Relaxed structures from a DFT study of these cases:
- MoCl5 adsorbed on a full inhibitor layer of trimethoxy(propyl)silane (bound by Si(nPr)(OMe)3 → SiC6H15O3* + ½ H2; 1.4 per nm²) on bare Co(0001)
- the reaction MoCl5 → MoCl4* + Cl* at a full inhibitor layer of trimethoxy(propyl)silane (bound by Si(nPr)(OMe)3 → SiC6H15O3* + ½ H2; 1.4 per nm²) on bare Co(0001)
- the reaction [C3H9O3Si]* + MoCl5 → Cl* + [C3H9O3Si]MoCl4* at a full inhibitor layer of trimethoxy(propyl)silane (bound by Si(nPr)(OMe)3 → SiC6H15O3* + ½ H2; 1.4 per nm²) on bare Co(0001)
- MoCl5 adsorbed on a full inhibitor layer of trimethoxy(propyl)silane (bound by Si(nPr)(OMe)3 → SiC6H15O3* + ½ H2; 1.4 per nm²), less one molecule per cell, on bare Co(0001)
- the reaction MoCl5 → MoCl4* + Cl* at a full inhibitor layer of trimethoxy(propyl)silane (bound by Si(nPr)(OMe)3 → SiC6H15O3* + ½ H2; 1.4 per nm²), less one molecule per cell, on bare Co(0001)
- the reaction [C3H9O3Si]* + MoCl5 → Cl* + [C3H9O3Si]MoCl4* at a full inhibitor layer of trimethoxy(propyl)silane (bound by Si(nPr)(OMe)3 → SiC6H15O3* + ½ H2; 1.4 per nm²), less one molecule per cell, on bare Co(0001)

They can include metastable forms and reference structures, such as a clean host or a free molecule. Learned potentials proposed many of the starting structures, and made any amorphous part.

A slab (C12Cl5Co112H30MoO6Si2, net moment 202.3 μB), relaxed in r2SCAN+rVV10 with the first 56 atoms held:
168
Lattice="13.0347 0 0 -6.5174 11.2884 0 0 0 25" pbc="T T F"
Co 3.724 0.537 6
Co 10.242 0.537 6
Co -0.466 1.344 6
Co 6.052 1.344 6
Co 1.862 2.15 6
Co 8.38 2.15 6
Co 4.19 2.957 6
Co 10.707 2.957 6
Co 0 3.763 6
Co 6.517 3.763 6
Co 2.328 4.569 6
Co 8.845 4.569 6
Co -1.862 5.375 6
Co 4.655 5.375 6
Co 0.465 6.182 6
Co 6.983 6.182 6
Co -3.724 6.988 6
Co 2.793 6.988 6
Co -1.397 7.794 6
Co 5.121 7.794 6
Co 0.931 8.601 6
Co 7.448 8.601 6
Co -3.259 9.407 6
Co 3.259 9.407 6
Co -0.931 10.213 6
Co 5.586 10.213 6
Co -5.121 11.02 6
Co 1.397 11.02 6
Co 5.121 0.269 8.001
Co 11.638 0.269 8.001
Co 0.931 1.075 8.001
Co 7.448 1.075 8.001
Co 3.259 1.881 8.001
Co 9.776 1.881 8.001
Co -0.931 2.688 8.001
Co 5.586 2.688 8.001
Co 1.397 3.494 8.001
Co 7.914 3.494 8.001
Co 3.724 4.3 8.001
Co 10.242 4.3 8.001
Co -0.465 5.107 8.001
Co 6.052 5.107 8.001
Co 1.862 5.913 8.001
Co 8.38 5.913 8.001
Co -2.328 6.719 8.001
Co 4.19 6.719 8.001
Co 0 7.526 8.001
Co 6.517 7.526 8.001
Co -4.19 8.332 8.001
Co 2.328 8.332 8.001
Co -1.862 9.138 8.001
Co 4.655 9.138 8.001
Co 0.466 9.945 8.001
Co 6.983 9.945 8.001
Co -3.724 10.751 8.001
Co 2.793 10.751 8.001
Co 6.06 1.354 10.037
Co 4.201 2.965 10.047
Co 6.55 3.767 10.046
Co 0.476 6.181 10
Co -1.4 7.805 10.05
Co 0.948 8.609 10.046
Co 7.46 8.565 10.013
Co -0.93 10.229 10.028
Co 5.561 10.239 10.033
Co 1.413 11.03 10.028
Co -5.092 11.06 10.011
Co 3.729 0.55 10.077
Co 10.269 0.571 10.108
Co -0.456 1.343 10.072
Co 1.888 2.174 10.095
Co 8.403 2.167 10.086
Co 10.72 2.972 10.11
Co 0.023 3.748 10.067
Co 2.33 4.575 10.062
Co 8.874 4.551 10.112
Co -1.862 5.381 10.106
Co 4.653 5.395 10.056
Co 7.015 6.184 10.058
Co -3.685 7.004 10.075
Co 2.82 7.009 10.08
Co 5.145 7.794 10.086
Co -3.283 9.442 10.082
Co 3.256 9.394 10.064
Co 7.025 9.955 11.804
Co 7.426 1.049 11.943
Co -0.402 5.083 11.944
Co 6.057 5.135 11.921
Co 0.014 7.509 11.907
Co -1.865 9.159 11.94
Co 0.443 9.956 11.931
Co 2.783 10.747 11.932
Co 5.117 0.276 11.966
Co 0.941 1.097 11.986
Co -0.906 2.724 12.034
Co 5.6 2.668 11.951
Co 3.757 4.312 11.971
Co 1.832 5.941 11.97
Co 8.44 5.933 11.964
Co 6.549 7.526 12.041
Co -4.212 8.36 12.007
Co 2.298 8.355 12.043
Co 4.671 9.149 11.988
Co 3.287 1.902 12.084
Co 9.745 1.867 12.062
Co 1.48 3.515 12.132
Co 7.845 3.503 12.062
Co -2.272 6.746 12.119
Co 4.198 6.729 12.063
Co -3.716 10.788 12.109
Co 11.64 0.226 12.18
Co 10.286 4.296 12.221
C 2.996 3.283 13.45
C -3.138 5.656 13.533
H 3.708 4.189 13.647
H -1.501 7.108 13.736
H 8.894 5.853 13.97
Cl -0.122 1.58 14.069
Si 2.158 6.689 14.059
Cl 4.64 10.065 14.134
O 9.701 1.763 14.2
Si 9.595 3.45 14.178
O 7.923 3.635 14.21
Cl 7.464 8.001 14.21
Mo -5.91 10.45 14.156
O 2.032 8.352 14.348
C -2.082 6.33 14.379
H 0.648 9.885 14.37
Cl -3.474 10.708 14.429
O 3.762 6.437 14.475
H 6.232 4.715 14.628
H -1.276 5.631 14.613
H 7.773 1.098 14.651
H 2.302 1.863 14.912
C 2.727 2.863 14.878
C 8.795 1.037 15.044
H 0.048 8.34 15.012
C 0.919 8.997 14.956
H 9.122 0.001 15.069
C 7.128 4.361 15.145
O 1.161 5.968 15.165
H 4.761 2.287 15.325
H 1.96 3.54 15.281
H -3.171 7.935 15.367
H 5.438 7.061 15.485
H 7.673 5.216 15.551
C -2.547 7.08 15.618
O 10.046 3.865 15.703
C 4.371 6.952 15.668
C 3.972 2.912 15.755
H 4.353 3.932 15.838
H -0.914 3.838 15.91
H 3.965 7.931 15.928
H 6.837 3.7 15.964
H 1.196 9.317 15.965
H 8.821 1.458 16.053
H -1.688 7.443 16.187
H -3.116 6.404 16.26
H 11.294 2.352 16.414
C -1.818 3.443 16.388
H 4.212 6.254 16.493
Cl 6.869 10.49 16.547
C 1.284 6.082 16.578
H 3.749 2.54 16.757
H 1.68 7.056 16.882
H 1.941 5.3 16.968
H 0.293 5.957 17.019
H -1.876 3.823 17.408

A slab (C12Cl5Co112H30MoO6Si2, net moment 202.4 μB), relaxed in r2SCAN+rVV10 with the first 56 atoms held:
168
Lattice="13.0347 0 0 -6.5174 11.2884 0 0 0 25" pbc="T T F"
Co 3.724 0.537 6
Co 10.242 0.537 6
Co -0.466 1.344 6
Co 6.052 1.344 6
Co 1.862 2.15 6
Co 8.38 2.15 6
Co 4.19 2.957 6
Co 10.707 2.957 6
Co 0 3.763 6
Co 6.517 3.763 6
Co 2.328 4.569 6
Co 8.845 4.569 6
Co -1.862 5.375 6
Co 4.655 5.375 6
Co 0.465 6.182 6
Co 6.983 6.182 6
Co -3.724 6.988 6
Co 2.793 6.988 6
Co -1.397 7.794 6
Co 5.121 7.794 6
Co 0.931 8.601 6
Co 7.448 8.601 6
Co -3.259 9.407 6
Co 3.259 9.407 6
Co -0.931 10.213 6
Co 5.586 10.213 6
Co -5.121 11.02 6
Co 1.397 11.02 6
Co 5.121 0.269 8.001
Co 11.638 0.269 8.001
Co 0.931 1.075 8.001
Co 7.448 1.075 8.001
Co 3.259 1.881 8.001
Co 9.776 1.881 8.001
Co -0.931 2.688 8.001
Co 5.586 2.688 8.001
Co 1.397 3.494 8.001
Co 7.914 3.494 8.001
Co 3.724 4.3 8.001
Co 10.242 4.3 8.001
Co -0.465 5.107 8.001
Co 6.052 5.107 8.001
Co 1.862 5.913 8.001
Co 8.38 5.913 8.001
Co -2.328 6.719 8.001
Co 4.19 6.719 8.001
Co 0 7.526 8.001
Co 6.517 7.526 8.001
Co -4.19 8.332 8.001
Co 2.328 8.332 8.001
Co -1.862 9.138 8.001
Co 4.655 9.138 8.001
Co 0.466 9.945 8.001
Co 6.983 9.945 8.001
Co -3.724 10.751 8.001
Co 2.793 10.751 8.001
Co 10.255 0.562 10.04
Co -0.465 1.36 10.046
Co 6.043 1.351 10.047
Co 6.536 3.771 10.038
Co 0.489 6.178 10.042
Co 0.943 8.606 10.044
Co -3.246 9.388 10.021
Co 3.262 9.398 10.045
Co 5.59 10.23 10.032
Co -5.121 11.036 10.045
Co 1.394 11.029 10.008
Co 3.735 0.586 10.052
Co 1.873 2.181 10.089
Co 8.387 2.172 10.067
Co 4.174 2.989 10.052
Co 10.702 2.98 10.101
Co 0.022 3.755 10.07
Co 2.321 4.602 10.096
Co 8.862 4.555 10.14
Co -1.874 5.36 10.088
Co 4.655 5.403 10.053
Co 7.016 6.192 10.054
Co -3.708 6.98 10.076
Co 2.799 7 10.128
Co -1.393 7.788 10.056
Co 5.134 7.788 10.066
Co 7.471 8.607 10.05
Co -0.951 10.229 10.055
Co 7.422 1.052 11.922
Co 5.568 2.711 11.918
Co -0.46 5.115 11.94
Co 6.058 5.126 11.919
Co -0.005 7.523 11.929
Co 4.663 9.168 11.933
Co 0.433 9.974 11.923
Co -3.685 10.731 11.886
Co 2.79 10.759 11.89
Co 11.651 0.285 11.96
Co 0.924 1.076 12.002
Co 9.751 1.833 12.014
Co 3.261 1.872 12.037
Co -0.944 2.744 12.001
Co 3.726 4.303 11.992
Co 8.395 5.944 12.026
Co 4.237 6.747 12.047
Co 6.559 7.545 11.982
Co -4.127 8.354 11.974
Co 2.299 8.404 12.041
Co -1.815 9.136 12.016
Co 6.971 9.914 11.974
Co 5.13 0.306 12.06
Co 1.413 3.519 12.101
Co 7.838 3.481 12.055
Co -2.304 6.674 12.07
Co 1.827 5.983 12.196
Co 10.247 4.269 12.326
C -3.258 5.681 13.541
C 2.333 4.715 13.566
H 8.681 5.829 13.83
H 0.963 3.081 13.948
H 3.386 4.538 13.914
Cl -0.398 1.09 14.072
O 9.518 1.569 14.094
Cl -3.098 9.215 14.063
Cl 3.827 1.073 14.172
Si 9.499 3.25 14.192
O 7.844 3.586 14.228
Si 2.494 6.846 14.179
O 4.175 6.882 14.207
O 2.209 8.537 14.181
Cl 6.496 9.103 14.163
Mo -4.84 10.943 14.164
H 0.794 10.03 14.289
H -1.85 7.078 14.386
C 1.389 3.966 14.493
H 5.928 5.898 14.629
H 3.309 10.899 14.617
H 6.908 1.79 14.737
H 0.517 4.592 14.696
C -2.444 6.21 14.722
H 0.174 8.411 14.687
C 1.034 9.082 14.787
H 5.923 3.257 14.854
C 6.92 2.846 15.028
H -1.682 5.471 14.98
C 9.621 0.567 15.105
C 5.029 6.236 15.153
H 2.958 2.982 15.628
H 4.528 5.376 15.609
H 8.682 0.506 15.661
H -1.034 3.226 15.694
O 1.944 6.452 15.681
H -4.074 7.287 15.669
H 10.438 0.794 15.79
C 1.981 3.436 15.793
O 9.934 3.518 15.751
H 1.223 9.278 15.845
C -3.273 6.598 15.942
H 5.316 6.948 15.929
H 7.186 2.943 16.084
H 1.345 2.665 16.233
C -1.847 3.403 16.399
H 9.316 5.708 16.388
H 2.088 4.254 16.505
Cl -4.862 11.017 16.547
H -2.654 7.096 16.691
H 3 7.972 16.666
C 2.354 7.112 16.87
H -1.647 4.326 16.95
H 11.161 2.574 17.11
H 1.473 7.453 17.417
H 2.904 6.407 17.5

A slab (C12Cl5Co112H30MoO6Si2, net moment 202.3 μB), relaxed in r2SCAN+rVV10 with the first 56 atoms held:
168
Lattice="13.0347 0 0 -6.5174 11.2884 0 0 0 25" pbc="T T F"
Co 3.724 0.537 6
Co 10.242 0.537 6
Co -0.466 1.344 6
Co 6.052 1.344 6
Co 1.862 2.15 6
Co 8.38 2.15 6
Co 4.19 2.957 6
Co 10.707 2.957 6
Co 0 3.763 6
Co 6.517 3.763 6
Co 2.328 4.569 6
Co 8.845 4.569 6
Co -1.862 5.375 6
Co 4.655 5.375 6
Co 0.465 6.182 6
Co 6.983 6.182 6
Co -3.724 6.988 6
Co 2.793 6.988 6
Co -1.397 7.794 6
Co 5.121 7.794 6
Co 0.931 8.601 6
Co 7.448 8.601 6
Co -3.259 9.407 6
Co 3.259 9.407 6
Co -0.931 10.213 6
Co 5.586 10.213 6
Co -5.121 11.02 6
Co 1.397 11.02 6
Co 5.121 0.269 8.001
Co 11.638 0.269 8.001
Co 0.931 1.075 8.001
Co 7.448 1.075 8.001
Co 3.259 1.881 8.001
Co 9.776 1.881 8.001
Co -0.931 2.688 8.001
Co 5.586 2.688 8.001
Co 1.397 3.494 8.001
Co 7.914 3.494 8.001
Co 3.724 4.3 8.001
Co 10.242 4.3 8.001
Co -0.465 5.107 8.001
Co 6.052 5.107 8.001
Co 1.862 5.913 8.001
Co 8.38 5.913 8.001
Co -2.328 6.719 8.001
Co 4.19 6.719 8.001
Co 0 7.526 8.001
Co 6.517 7.526 8.001
Co -4.19 8.332 8.001
Co 2.328 8.332 8.001
Co -1.862 9.138 8.001
Co 4.655 9.138 8.001
Co 0.466 9.945 8.001
Co 6.983 9.945 8.001
Co -3.724 10.751 8.001
Co 2.793 10.751 8.001
Co 10.252 0.561 10.045
Co 0.015 3.766 10.035
Co 6.538 3.751 10.043
Co 0.497 6.177 10.035
Co 7.012 6.187 10.038
Co 5.134 7.785 10.047
Co -3.234 9.385 10.008
Co 3.261 9.399 10.048
Co 5.592 10.223 10.037
Co 1.401 11.024 10.021
Co -5.138 11.056 10.032
Co 3.751 0.594 10.055
Co 6.051 1.341 10.052
Co -0.458 1.367 10.062
Co 1.885 2.147 10.093
Co 8.393 2.16 10.077
Co 4.173 2.984 10.089
Co 10.694 2.984 10.098
Co 2.335 4.595 10.089
Co 8.853 4.553 10.129
Co -1.875 5.379 10.091
Co 4.656 5.384 10.069
Co -3.709 6.992 10.088
Co 2.812 7.002 10.131
Co -1.394 7.792 10.065
Co 0.963 8.603 10.052
Co 7.472 8.628 10.051
Co -0.94 10.221 10.072
Co -3.727 10.748 11.828
Co 7.427 1.043 11.932
Co 5.559 2.672 11.947
Co -0.444 5.115 11.935
Co 6.079 5.094 11.914
Co 0.022 7.511 11.908
Co 6.556 7.537 11.929
Co 4.658 9.161 11.922
Co 0.484 9.946 11.931
Co 2.793 10.743 11.918
Co 11.652 0.265 11.954
Co 9.79 1.833 12.035
Co -0.937 2.737 11.958
Co 1.385 3.495 11.962
Co 3.716 4.341 12.043
Co 8.399 5.944 11.997
Co 4.278 6.746 12.038
Co -4.17 8.391 12.02
Co -1.864 9.166 12.022
Co 6.981 9.954 11.999
Co 5.115 0.24 12.076
Co 0.907 1.085 12.064
Co 3.262 1.884 12.126
Co 7.859 3.449 12.065
Co 1.892 5.899 12.106
Co -2.294 6.738 12.105
Co 2.331 8.332 12.089
Co 10.253 4.312 12.256
C -3.252 5.685 13.522
H 8.738 5.833 13.916
H -1.691 7.165 13.88
C 2.407 5.201 14.004
Cl 7.58 8.933 14.032
O 9.992 1.756 14.138
H 3.349 4.6 14.09
Mo -4.108 11.189 14.122
H 1.154 3.441 14.197
Si 9.621 3.399 14.189
O 7.942 3.531 14.207
O 4.575 6.981 14.224
O 2.288 8.21 14.236
Cl -1.734 10.216 14.16
Cl 0.191 0.951 14.32
H 6.349 5.924 14.266
Cl 3.577 1.975 14.454
C -2.279 6.375 14.462
H 0.926 9.707 14.532
H 0.357 4.928 14.635
C 1.312 4.397 14.723
H -1.497 5.67 14.748
Si 2.999 6.78 14.722
H 0.261 8.075 14.727
H 8.8 0.211 14.825
H 7.002 1.757 14.781
C 1.13 8.71 14.921
H 6.077 3.244 15.001
C 5.591 6.282 14.97
H 10.557 0.015 15.059
C 9.728 0.724 15.09
C 7.072 2.807 15.082
H -3.572 7.845 15.409
H 5.167 5.429 15.508
O 9.98 3.799 15.744
H 6.055 6.973 15.675
C -2.871 7.059 15.683
H -1.176 2.88 15.801
H 1.317 8.76 15.995
H 9.642 1.152 16.091
H 7.436 2.886 16.109
C 1.597 4.076 16.192
H 2.641 3.789 16.33
H -3.39 6.318 16.295
H -2.088 7.522 16.286
C -1.828 3.521 16.401
O 2.974 6.808 16.355
H 0.988 3.236 16.529
H 3.919 8.679 16.483
Cl -4.071 10.676 16.464
H -1.302 4.456 16.613
H 1.404 4.937 16.832
C 3.574 7.855 17.116
H 10.999 3.021 17.35
H 4.428 7.457 17.667
H 2.844 8.237 17.832

A slab (C12Co112H30O6Si2, net moment 199.8 μB), relaxed in r2SCAN+rVV10 with the first 56 atoms held:
162
Lattice="13.0347 0 0 -6.5174 11.2884 0 0 0 25" pbc="T T F"
Co 3.724 0.537 6
Co 10.242 0.537 6
Co -0.466 1.344 6
Co 6.052 1.344 6
Co 1.862 2.15 6
Co 8.38 2.15 6
Co 4.19 2.957 6
Co 10.707 2.957 6
Co 0 3.763 6
Co 6.517 3.763 6
Co 2.328 4.569 6
Co 8.845 4.569 6
Co -1.862 5.375 6
Co 4.655 5.375 6
Co 0.465 6.182 6
Co 6.983 6.182 6
Co -3.724 6.988 6
Co 2.793 6.988 6
Co -1.397 7.794 6
Co 5.121 7.794 6
Co 0.931 8.601 6
Co 7.448 8.601 6
Co -3.259 9.407 6
Co 3.259 9.407 6
Co -0.931 10.213 6
Co 5.586 10.213 6
Co -5.121 11.02 6
Co 1.397 11.02 6
Co 5.121 0.269 8.001
Co 11.638 0.269 8.001
Co 0.931 1.075 8.001
Co 7.448 1.075 8.001
Co 3.259 1.881 8.001
Co 9.776 1.881 8.001
Co -0.931 2.688 8.001
Co 5.586 2.688 8.001
Co 1.397 3.494 8.001
Co 7.914 3.494 8.001
Co 3.724 4.3 8.001
Co 10.242 4.3 8.001
Co -0.465 5.107 8.001
Co 6.052 5.107 8.001
Co 1.862 5.913 8.001
Co 8.38 5.913 8.001
Co -2.328 6.719 8.001
Co 4.19 6.719 8.001
Co 0 7.526 8.001
Co 6.517 7.526 8.001
Co -4.19 8.332 8.001
Co 2.328 8.332 8.001
Co -1.862 9.138 8.001
Co 4.655 9.138 8.001
Co 0.466 9.945 8.001
Co 6.983 9.945 8.001
Co -3.724 10.751 8.001
Co 2.793 10.751 8.001
Co 3.728 0.55 10.049
Co 10.244 0.555 10.05
Co 6.05 1.344 10.044
Co -0.465 1.358 10.04
Co 0.491 6.177 10.04
Co 7.007 6.187 10.033
Co 7.46 8.624 10.037
Co -3.255 9.426 10.048
Co -0.928 10.215 10.041
Co 5.593 10.221 10.04
Co 1.399 11.022 10.033
Co 1.868 2.176 10.076
Co 8.391 2.159 10.084
Co 4.19 2.977 10.057
Co 10.695 2.982 10.103
Co 0.022 3.767 10.07
Co 6.542 3.756 10.052
Co 2.336 4.582 10.095
Co 8.854 4.557 10.138
Co -1.878 5.379 10.101
Co 4.653 5.388 10.069
Co -3.709 6.996 10.073
Co 2.81 7.002 10.126
Co -1.403 7.788 10.055
Co 5.126 7.791 10.053
Co 0.96 8.603 10.064
Co 3.26 9.395 10.06
Co -5.116 11.039 10.056
Co 11.664 0.264 11.946
Co 7.422 1.036 11.946
Co 6.071 5.095 11.918
Co 0.002 7.512 11.915
Co 6.555 7.557 11.923
Co 2.785 10.722 11.933
Co 5.114 0.274 11.981
Co 0.933 1.08 11.971
Co 9.789 1.816 12.035
Co 3.264 1.857 11.972
Co -0.932 2.707 11.976
Co 5.559 2.676 11.953
Co 3.741 4.289 12.035
Co -0.467 5.112 11.951
Co 8.373 5.97 12.005
Co 4.269 6.75 12.042
Co -4.189 8.395 11.967
Co -1.858 9.171 11.956
Co 4.668 9.168 11.955
Co 0.445 9.952 11.956
Co 6.993 9.961 11.984
Co -3.723 10.766 11.987
Co 1.389 3.489 12.078
Co 7.868 3.451 12.072
Co 1.878 5.89 12.059
Co -2.32 6.757 12.113
Co 2.305 8.323 12.107
Co 10.268 4.312 12.279
C 9.71 5.699 13.499
C 2.455 4.88 13.817
H 8.634 5.764 13.848
H 3.491 4.426 13.907
H -1.781 7.179 13.898
H 0.925 3.255 13.964
O 9.951 1.705 14.141
Si 9.655 3.362 14.184
O 4.443 6.885 14.243
O 7.976 3.519 14.285
O 2.12 7.954 14.303
H 5.783 5.308 14.512
C -2.482 6.493 14.476
C 1.515 3.956 14.613
Si 2.873 6.497 14.616
H 6.432 6.953 14.706
H 0.087 7.736 14.711
H 0.712 9.394 14.656
H 7.254 1.629 14.795
H 2.582 11.238 14.801
C 5.572 6.31 14.906
H -3.955 8.02 14.878
H 6.124 2.978 14.97
H -1.789 5.833 15.003
C 0.932 8.376 14.981
H 10.832 0.147 15.149
C 9.869 0.665 15.107
H 2.971 2.451 15.116
C 7.166 2.677 15.103
H 0.734 4.559 15.089
C -3.284 7.357 15.434
H -1.074 2.752 15.573
C 2.243 3.087 15.628
O 10.124 3.745 15.727
H 5.392 6.251 15.982
H 9.623 1.078 16.089
H -3.883 6.723 16.093
H -2.634 7.981 16.051
H 1.08 8.35 16.062
H 1.548 2.432 16.16
H 7.458 2.789 16.15
O 2.743 6.282 16.241
C -1.662 3.359 16.271
H 2.768 3.707 16.358
H -1.079 4.249 16.529
H 3.502 8.176 16.719
H 11.209 2.779 17.184
C 3.148 7.255 17.194
H 3.955 6.846 17.807
H 2.308 7.496 17.849

A slab (C12Co112H30O6Si2, net moment 199.4 μB), relaxed in r2SCAN+rVV10 with the first 56 atoms held:
162
Lattice="13.0347 0 0 -6.5174 11.2884 0 0 0 25" pbc="T T F"
Co 3.724 0.537 6
Co 10.242 0.537 6
Co -0.466 1.344 6
Co 6.052 1.344 6
Co 1.862 2.15 6
Co 8.38 2.15 6
Co 4.19 2.957 6
Co 10.707 2.957 6
Co 0 3.763 6
Co 6.517 3.763 6
Co 2.328 4.569 6
Co 8.845 4.569 6
Co -1.862 5.375 6
Co 4.655 5.375 6
Co 0.465 6.182 6
Co 6.983 6.182 6
Co -3.724 6.988 6
Co 2.793 6.988 6
Co -1.397 7.794 6
Co 5.121 7.794 6
Co 0.931 8.601 6
Co 7.448 8.601 6
Co -3.259 9.407 6
Co 3.259 9.407 6
Co -0.931 10.213 6
Co 5.586 10.213 6
Co -5.121 11.02 6
Co 1.397 11.02 6
Co 5.121 0.269 8.001
Co 11.638 0.269 8.001
Co 0.931 1.075 8.001
Co 7.448 1.075 8.001
Co 3.259 1.881 8.001
Co 9.776 1.881 8.001
Co -0.931 2.688 8.001
Co 5.586 2.688 8.001
Co 1.397 3.494 8.001
Co 7.914 3.494 8.001
Co 3.724 4.3 8.001
Co 10.242 4.3 8.001
Co -0.465 5.107 8.001
Co 6.052 5.107 8.001
Co 1.862 5.913 8.001
Co 8.38 5.913 8.001
Co -2.328 6.719 8.001
Co 4.19 6.719 8.001
Co 0 7.526 8.001
Co 6.517 7.526 8.001
Co -4.19 8.332 8.001
Co 2.328 8.332 8.001
Co -1.862 9.138 8.001
Co 4.655 9.138 8.001
Co 0.466 9.945 8.001
Co 6.983 9.945 8.001
Co -3.724 10.751 8.001
Co 2.793 10.751 8.001
Co 3.726 0.548 10.044
Co 10.249 0.558 10.043
Co 6.054 1.35 10.039
Co -0.46 1.358 10.037
Co 0.479 6.18 10.018
Co 7.007 6.182 10.048
Co 7.455 8.608 10.045
Co -3.255 9.417 10.044
Co -0.928 10.222 10.04
Co 5.594 10.218 10.042
Co -5.118 11.026 10.044
Co 1.399 11.026 10.03
Co 1.876 2.16 10.08
Co 8.394 2.166 10.087
Co 4.188 2.965 10.075
Co 10.704 2.983 10.098
Co 0.019 3.763 10.058
Co 6.546 3.764 10.061
Co 2.327 4.575 10.09
Co 8.86 4.558 10.143
Co -1.865 5.383 10.109
Co 4.64 5.383 10.088
Co -3.707 6.991 10.078
Co 2.816 7.005 10.099
Co -1.396 7.794 10.06
Co 5.126 7.781 10.07
Co 0.949 8.604 10.056
Co 3.265 9.404 10.052
Co 11.666 0.27 11.948
Co 7.428 1.04 11.948
Co 6.063 5.107 11.942
Co 0.01 7.518 11.936
Co 0.442 9.961 11.948
Co 2.793 10.745 11.919
Co 5.095 0.28 11.975
Co 0.927 1.066 11.96
Co 9.801 1.831 12.021
Co -0.894 2.719 11.982
Co 5.595 2.662 11.958
Co 3.727 4.281 12.042
Co -0.405 5.095 11.966
Co 1.842 5.955 12.016
Co 8.387 5.963 12.025
Co 6.537 7.539 11.958
Co -4.196 8.389 11.968
Co 2.317 8.381 12.048
Co -1.859 9.179 11.958
Co 4.674 9.161 11.952
Co 6.995 9.952 11.978
Co -3.719 10.771 11.97
Co 3.255 1.871 12.076
Co 1.438 3.486 12.106
Co 7.88 3.455 12.086
Co 4.226 6.724 12.095
Co -2.302 6.761 12.1
Co 10.31 4.318 12.25
C 2.848 3.161 13.469
C -3.263 5.697 13.484
H 3.585 4.01 13.76
H -1.715 7.21 13.819
H 8.703 5.752 13.862
O 10.065 1.659 14.13
Si 9.756 3.327 14.148
Si 2.386 6.736 14.061
O 8.086 3.374 14.277
O 4.063 6.608 14.31
C -2.406 6.518 14.424
O 2.188 8.366 14.459
H 0.727 9.813 14.567
H 1.781 1.763 14.702
H 3.197 11.022 14.737
C 2.406 2.651 14.827
H -3.894 8.029 14.845
H 4.708 8.529 14.808
H 8.307 0.821 14.871
H 6.711 4.788 14.883
H -1.678 5.888 14.937
C 9.392 0.745 14.999
H 5.903 7.223 14.959
H 0.177 8.184 15.009
C 4.854 7.489 15.111
C 1.015 8.885 15.072
H -0.7 3.909 15.239
H 4.227 1.577 15.301
H 1.779 3.427 15.286
C 7.239 3.916 15.284
O 1.636 5.891 15.271
C -3.191 7.391 15.388
H 6.504 3.158 15.562
C 3.586 2.343 15.746
O 10.287 3.764 15.652
H 4.191 3.24 15.904
H 9.657 0.965 16.037
C -1.388 3.557 16.017
H -2.53 8.036 15.97
H -3.754 6.76 16.08
H 1.223 9.1 16.125
H -1.188 2.495 16.191
H 7.827 4.203 16.157
H 4.593 7.377 16.166
C 2.102 5.919 16.612
H 3.242 1.988 16.721
H 3.081 5.437 16.698
H -1.196 4.113 16.935
H 2.18 6.943 16.994
H 1.389 5.371 17.231
